DFT results

EtCp(ads) + O(ads) → cyclo[C(CHCH₃)CHCHCHCH](ads) + OH(ads) on Ir(111) | RPBE//rev-vdW-DF2 (remark: not checked against measurements) | reaction energy relative to isolated adsorbed species, without coadsorbate interactions -0.16 eV
loss of one Si atom from adsorbed SiCH₃ to the Ni(111) surface, leaving CH₃* and Si* | RPBE//rev-vdW-DF2 (remark: not checked against measurements) | reaction energy relative to isolated adsorbed species, without coadsorbate interactions 1.01 eV
amorphous Si₃N₄ film surface with NH₂ and NH site densities of 4.3 and 4.3 nm⁻², respectively, reaction N-H* + HfCp(NMe2)3 → N-Hf(C5H5)(NMe2)2* + HNMe2 (HfCp(NMe2)3 = (cyclopentadienyl)tris(dimethylamido)hafnium) at a full inhibitor layer of hexafluoroacetylacetone (enol) (bound by Hhfac + NH2* → C5HO2F6* + NH3; 1.7 per nm²), simulation cell cross-section 1.16 nm² | HSE06-D3(BJ)//r²SCAN+rVV10 (remark: not checked against measurements; a spectator ligand has slipped on or left its metal; its edge-sharing tetrahedra may be unusually reactive; one patch of a glass that a learned potential made; the slab has a lower form) | E(adsorbed products) − E(separated reactants) 1.47 eV
hydroxylated tetragonal SrTiO3(001), SrO-ended, with 3.3 OH that bridge two Sr and 3.3 lattice OH per nm², etch step HCl(g) → Cl (on 2 Sr) + H (on 1 OH) (HCl splitting its H-Cl bond, starting over Sr and O), 1.21 nm^2 surface supercell | rev-vdW-DF2//r²SCAN+rVV10 (remark: not checked against measurements; the surface is metastable, as it has a lower form) | ΔE_rxn (separated reactants → product) -1.57 eV | ΔE_rxn for the same dissociation from isolated reactants to the lowest-energy product located (not necessarily the bonding shown in the equation) -1.92 eV
amorphous HfO₂ with 6.7 OH per 100 Å² of surface, reaction O-H* + Hf(NMe2)4 → O-Hf(NMe2)3* + HNMe2 (Hf(NMe2)4 = tetrakis(dimethylamido)hafnium) at a full inhibitor layer of hexafluoroacetylacetone (enol) (bound by Hhfac + OH* → C5HO2F6* + H2O; 2.5 per nm²), simulation cell cross-section 1.19 nm² | optB88-vdW//r²SCAN+rVV10 (remark: not checked against measurements; a surface atom is drawn up, over an unknown barrier; one patch of a glass that a learned potential made) | E(adsorbed products) − E(separated reactants) 0.50 eV | reaction energy to the fully separated products, referenced to the separated reactants 0.32 eV
H-covered Si(001)-2×1, strained by +3.0% in its plane, reaction H* + H* → H2(g) (recombinative desorption; both atoms leave one Si atom) with both atoms from the first of two neighbouring top atoms that aren't dimerised (SiH-H and SiH-H), 2.51 nm² cell | RPBE//r²SCAN+rVV10 (remark: not checked against measurements) | reaction energy with products at infinite separation 1.44 eV | ΔE_rxn (adsorbed products, before desorption) 1.78 eV
dissociation step CCHC(ad) → CHC(ad) + C(ad) on a C54-TiSi₂(131) slab terminated by Si and Ti atoms (lattice constants a < b < c) | rev-vdW-DF2 (remark: not checked against measurements; the surface itself rearranges) | reaction energy relative to isolated adsorbed species, without coadsorbate interactions 0.67 eV
dissociation of adsorbed CH₃N into adsorbed CH₂N and an adsorbed H atom on Ni-terminated δ-Ni₂Si(100) (axes b < a < c) | RPBE//rev-vdW-DF2 (remark: not checked against measurements) | reaction energy relative to isolated adsorbed species, without coadsorbate interactions 0.28 eV
CHCHC* → CHC* + CH* on Ru(0001) | rev-vdW-DF2 (remark: not checked against measurements) | reaction energy relative to isolated adsorbed species, without coadsorbate interactions -0.29 eV
the reaction W(CH3)* → W* + CH3* on W(110) | rev-vdW-DF2 (remark: this method puts whole depositions too far uphill) | reaction energy relative to isolated adsorbed species, without coadsorbate interactions -0.37 eV
amorphous TiO₂ with 4.1 OH per 100 Å² of surface, reaction O-[C3H9Si]* + Ti(NMe2)4 → O-Ti(NMe2)3* + [C3H9Si]NMe2 (Ti(NMe2)4 = tetrakis(dimethylamido)titanium) at a full inhibitor layer of (dimethylamino)trimethylsilane (bound by SiMe3(NMe2) + H* → SiC3H9* + C2H7N; 3.4 per nm²), simulation cell cross-section 1.46 nm² | optB88-vdW//r²SCAN+rVV10 (remark: not checked against measurements; one patch of a glass that a learned potential made) | E(adsorbed products) − E(separated reactants) 0.12 eV
CH₂NCH₂* → CH₂NCH* + H* on the Si-terminated tetragonal WSi₂(112) surface | r²SCAN+rVV10//rev-vdW-DF2 (remark: not checked against measurements) | reaction energy relative to isolated adsorbed species, without coadsorbate interactions 0.24 eV
the reaction SiH3Cl* → SiH3* + Cl* on Si-terminated TiSi(210) (axes b < c < a) | RPBE//rev-vdW-DF2 (remark: not checked against measurements) | reaction energy relative to isolated adsorbed species, without coadsorbate interactions -0.29 eV
cleavage of hydrogen from surface-bound CHCHC, with CHCC and H both staying adsorbed, on Al₃Ti(110) terminated by aluminum | rev-vdW-DF2 (remark: not checked against measurements) | reaction energy relative to isolated adsorbed species, without coadsorbate interactions 0.25 eV
Ti(0001) with 5.1×10¹⁴ Cl/cm² on its terrace, etch step *TiCl2 + *Cl → TiCl3(g) (the Ti is an adatom, and takes Cl from the terrace), 1.19 nm^2 surface supercell | r²SCAN+rVV10 (remark: not checked against measurements; r2SCAN+rVV10's magnetism here may be an artefact; the open-shell product is less sure) | ΔE_rxn (to separated products) 4.91 eV
otherwise clean Si(001)-(2×1) with a Ge top layer, reaction SiH2* → SiH* + H* (decomposition of an adsorbed fragment; the group's H moves to a surface Ge atom that is two bonds from its site) bridging the two atoms of one dimer (Ge and Ge), periodic surface cell, 2.36 nm² | rev-vdW-DF2//r²SCAN+rVV10 (remark: not checked against measurements; the path was followed in a higher electronic state) | energy of reaction 0.65 eV
bare (0001) face of alpha-phase Al₂O₃, etch step (*Cl)2(*O)3AlCl → the surface without it + AlCl3(g) (AlCl3 leaving; once the site has reacted with 3 HCl), 1.37 nm^2 surface supercell | RPBE//r²SCAN+rVV10 (remark: not checked against measurements) | ΔE_rxn (to separated products) 4.36 eV
cleavage of oxygen from surface-bound MoOI₃, with MoI₃ and O both staying adsorbed, on Mo₃Si(110) terminated by silicon | optB88-vdW//rev-vdW-DF2 (remark: this method puts whole depositions too far uphill) | reaction energy relative to isolated adsorbed species, without coadsorbate interactions -0.13 eV
elementary step CHCHCHCHCH* → CHCHCHCH* + CH* over the Si termination of hexagonal MoSi₂(101̄1) | optB88-vdW//rev-vdW-DF2 (remark: not checked against measurements) | reaction energy relative to isolated adsorbed species, without coadsorbate interactions 0.08 eV
the reaction cyclo[CH(O)CHCHCHCH]* + O* → cyclo[CCHCH(O)CHCH]* + OH* on Mo(321) | r²SCAN+rVV10//rev-vdW-DF2 (remark: not checked against measurements) | reaction energy relative to isolated adsorbed species, without coadsorbate interactions 0.67 eV
loss of one H atom from adsorbed C₂H₄ to the Rh(211) surface, leaving CH₂CH* and H* | optB88-vdW//rev-vdW-DF2 (remark: not checked against measurements) | reaction energy relative to isolated adsorbed species, without coadsorbate interactions 0.01 eV
reaction cyclo[C(CHC)CCCHCH]* → cyclo[CCCCHCH]* + CHC* on Al-terminated RuAl(100) | r²SCAN+rVV10//rev-vdW-DF2 (remark: not checked against measurements) | reaction energy relative to isolated adsorbed species, without coadsorbate interactions 1.38 eV
reaction N2* → 2 N* on Si-terminated HfSi(210) (axes b < c < a) | r²SCAN+rVV10//rev-vdW-DF2 (remark: not checked against measurements) | reaction energy relative to isolated adsorbed species, without coadsorbate interactions -2.11 eV
the reaction SiH2* → SiH* + H* on Si-terminated IrSi(011) (axes b < a < c) | optB88-vdW//rev-vdW-DF2 (remark: not checked against measurements) | reaction energy relative to isolated adsorbed species, without coadsorbate interactions 0.12 eV
hydroxylated monoclinic ZrO2(-111), with 4.5 bridging OH per nm², reaction O-H* + Mo(NMe2)4 → O-Mo(NMe2)3* + HNMe2 (Mo(NMe2)4 = tetrakis(dimethylamido)molybdenum), 1.33 nm² cell | ωB97M-V//r²SCAN+rVV10 (remark: not checked against measurements; its electronic state is in doubt; the gaseous product is hardly bound there) | E(adsorbed products) − E(separated reactants) -1.19 eV
LaAlO₃ with an amorphous structure, reaction La-O + NH3 → La-NH2 + H-O of one molecule with one La-O bond, at a representative 2.45 Å La–O bond, with the attacked La coordinated by 6 O, and the leaving O by 1 Al and 3 La at 99°, 112° and 121° to that bond | rev-vdW-DF2 on r²SCAN+rVV10 geometries (remark: the same calculation in r2SCAN+rVV10 missed its lab check on reaction energies; a learned potential made the glass; other bonds change too; the search is unsure in glasses with a metal; the attacked bond doesn't fully break) | reaction energy relative to the gas-phase molecule and the pristine glass (negative = exothermic) 1.82 eV
reaction AlCpI* → AlI* + (Cp)* on Al/Ni-terminated NiAl(110) | rev-vdW-DF2 (remark: this method puts whole depositions too far uphill) | reaction energy relative to isolated adsorbed species, without coadsorbate interactions 0.18 eV
the reaction NO* → N* + O* on Co/Si-terminated CoSi2(110) | rev-vdW-DF2 (remark: not checked against measurements) | reaction energy relative to isolated adsorbed species, without coadsorbate interactions -2.87 eV
the reaction Al(CH3)2Cl2* + TiCl3* → Ti(CH3)Cl3* + Al(CH3)Cl2* on Al-terminated γ-TiAl(110) | optB88-vdW//rev-vdW-DF2 (remark: this method puts whole depositions too far uphill) | reaction energy relative to isolated adsorbed species, without coadsorbate interactions -0.52 eV
Nb(110) with 0.8×10¹⁴ Cl/cm² on its terrace, etch step *NbCl3 + *Cl → NbCl4(g) (the Nb is an adatom, and takes Cl from the terrace), 1.23 nm^2 surface supercell | rev-vdW-DF2//r²SCAN+rVV10 (remark: not checked against measurements) | surface reaction energy before product desorption 0.34 eV | E_rxn to the adsorbed product (lowest-energy configuration found) 0.16 eV
amorphous SiOCN (hydrogen content 11 at.%, cell composition Si₄₀O₄₀N₁₈C₁₀H₁₄), reaction Si-N + NH3 → Si-NH2 + H-N of one molecule with one Si-N bond, attack on Si with 1 O, 2 N and 1 C ligands, at one bond of length 1.8 Å selected for a low TS, leaving N bridging 3 Si at 111° and 131° relative to the bond | r²SCAN+rVV10 (remark: this method missed its lab check on reaction energies; the glass is a bond-switching model) | reaction energy relative to the gas-phase molecule and the pristine glass (negative = exothermic) -0.64 eV
reaction Hf(N(CH3)2)4(NH)* → Hf(N(CH3)2)4* + NH* on Hf/N-terminated HfN(100) | r²SCAN+rVV10//rev-vdW-DF2 (remark: this method puts whole depositions too far uphill; the program warned about an electronic state) | reaction energy relative to isolated adsorbed species, without coadsorbate interactions 1.97 eV